Simulation summary

When the transition state in the aqueous oxidation of the Si-H bond of Si(SiH3)3-H (a cluster model of silicon) by H2O2 (6 further explicit waters, etchant at 1 mol/L, one-step oxidation; at this point: Si-O forms, H-O forms, Si-H breaks and O-O breaks) is calculated with ωB97M-V/SMD//B3LYP-D4, the Wiberg bond order between the central Si and the leaving H is 0.69, the IAO charge on the central Si atom is 0.32 e, the IAO charge on the leaving H is -0.10 e and the WBI of the forming Si–O bond is 0.39.
We ran ωB97M-V/SMD//B3LYP-D4 on the second intermediate in the aqueous cleavage of the Si-H bond of SiH(NH2)2-H (a cluster model of hydrogen-rich nitride or polysilazane) by F⁻ (3 further explicit waters, etchant at 1 mol/L, associative path; at this point: adduct) and found that its Wiberg bond order between the central Si and the leaving H is 0.74, its IAO charge on the central Si atom is 1.33 e and its IAO charge on the leaving H is -0.32 e.
We ran ωB97M-V/SMD//B3LYP-D4 on the transition state in the aqueous oxidation of the Si-H bond of Si-H at a corner of a ten-atom cage cut from silicon and capped with H, as on a (111) face (a cluster model of silicon) by peracetic acid with HF (3 further explicit waters, etchant at 1 mol/L, its parts already together, one-step oxidation; at this point: Si-O forms, H-O forms, Si-H breaks, O-O breaks and 2 H transfers) and found that its Wiberg bond order between the central Si and the leaving H is 0.67, its IAO charge on the central Si atom is 0.33 e, its IAO charge on the leaving H is -0.08 e and its WBI of the forming Si–O bond is 0.38.
We ran ωB97M-V/SMD//B3LYP-D4 on the intermediate in the aqueous oxidation of the Si-H bond of Si(GeH3)(SiH3)2-H (a cluster model of SiGe) by H2O2 (3 further explicit waters, etchant at 1 mol/L, multistep oxidation; at this point: adduct) and found that its Wiberg bond order between the central Si and the leaving H is 0.90, its IAO charge on the central Si atom is 0.34 e, its IAO charge on the leaving H is -0.15 e and its WBI(Si–O, new bond) is 0.33.